At the r2SCAN level, CsRb$_{3}$Pd$_{2}$H$_{8}$ (space group P-4, #81) shows a Debye temperature (elastic) of 159.9 K.
At the r2SCAN level, Ti$_{2}$CSn (space group C2/m, #12) shows a Debye temperature (elastic) of 452.8 K.
According to SevenNet-l3i5 (machine-learned potential), K$_{4}$Ag$_{2}$SbBi (space group Amm2, #38) has a Debye temperature (elastic) of 131.7 K.
At the r2SCAN level, BaSr$_{4}$Ca$_{8}$ (space group C2/m, #12) shows a Debye temperature (elastic) of 163.2 K.
According to SevenNet-l3i5 (machine-learned potential), Mg2Cd3AgCu2 (space group C222) has a Debye temperature (elastic) of 164.7 K.
At the PET-OMat-S (machine-learned potential) level, KMg3ZnBi3 (space group R3m) shows a Debye temperature (elastic) of 147.4 K.
According to r2SCAN, NaLiPbGeCl6 (space group R3) has a Debye temperature (elastic) of 144.0 K.
According to SevenNet-l3i5 (machine-learned potential), NbAl2W12 (space group I4/m) has a Debye temperature (elastic) of 291.5 K.
At the HSE06 level, MgGaAlSeS$_{2}$Te (space group P1, #1) shows a Debye temperature (elastic) of 270.7 K.
According to MACE-MPA-0 (machine-learned potential), Al8N4P2SbAs (space group Pm) has a Debye temperature (elastic) of 445.0 K.
According to PBEsol, La$_{4}$Pd$_{2}$Sn$_{5}$ (space group C2/m, #12) has a Debye temperature (elastic) of 236.5 K.
At the r2SCAN level, Cd$_{2}$MnNbO$_{6}$ (space group C2, #5) (remark: not the ground state) shows a Debye temperature (elastic) of 489.1 K.
At the PBEsol level, Mg$_{2}$Cd$_{2}$SeTe$_{3}$ (space group Pm, #6) shows a Debye temperature (elastic) of 172.8 K.
At the PBEsol level, CaCu$_{2}$Si (space group R-3m, #166) shows a Debye temperature (elastic) of 371.6 K.
According to PBEsol, Sc$_{2}$RuPd (space group P4/mmm, #123) has a Debye temperature (elastic) of 378.5 K.
At the SevenNet-l3i5 (machine-learned potential) level, Pt$_{3}$SO$_{3}$ (space group R-3c, #167) shows a Debye temperature (elastic) of 211.0 K.
According to PET-OMat-S (machine-learned potential), Fe$_{2}$Au$_{4}$Pd$_{3}$ (space group C2/m, #12) has a Debye temperature (elastic) of 219.0 K.
At the PBEsol level, In$_{4}$Te$_{3}$S (space group Pm, #6) shows a Debye temperature (elastic) of 183.7 K.
According to PET-OMat-S (machine-learned potential), ZnCdW$_{2}$Se$_{8}$ (space group P2, #3) has a Debye temperature (elastic) of 192.6 K.
According to PBEsol, TaMn2Si (space group Fm-3m) has a Debye temperature (elastic) of 493.5 K.
At the r2SCAN level, VZnCd$_{2}$Ga$_{3}$ (space group C2/m, #12) shows a Debye temperature (elastic) of 332.6 K.
According to PBEsol, Hf$_{8}$C$_{2}$N$_{3}$ (space group C2/m, #12) has a Debye temperature (elastic) of 392.5 K.
At the GFN1-xTB (tight binding) level, Ga$_{5}$NP$_{4}$ (space group I-4, #82) shows a Debye temperature (elastic) of 387.0 K.
According to PET-MAD-S 1.6 (machine-learned potential), Mg$_{3}$S$_{2}$Te (space group Cm, #8) has a Debye temperature (elastic) of 289.0 K.